{"compound": "Be2OF2", "space_group": "I-4m2", "method": "r2SCAN", "D_calc [g/cc]": 2.79, "decomposition energy (negative if stable) [meV atom⁻¹]": 66, "E_coh [eV per atom]": 5.67}
{"compound": "BeHAsO4·H2O", "space_group": "P1", "method": "r2SCAN+rVV10", "D_calc [g/cc]": 2.72, "E_coh [eV per atom]": 4.36}
{"compound": "K4BiBr", "space_group": "I4_1/amd", "method": "r2SCAN+rVV10", "D_calc [g/cc]": 2.73, "decomposition energy (negative if stable) [meV atom⁻¹]": 76, "E_coh [eV per atom]": 2.21}
{"compound": "Ba2MgOsO6", "space_group": "Fm-3m", "method": "r2SCAN", "D_calc [g/cc]": 7.38, "decomposition energy (negative if stable) [meV atom⁻¹]": -47, "E_coh [eV per atom]": 5.56, "density of states at the Fermi level [per eV per atom]": 0.47}